{"compound": "ZrHfO₄", "space_group": "P2₁/c", "method": "DFT-PBEsol", "relative total energy (C2/m phase taken as zero) [meV/atom]": 7.92}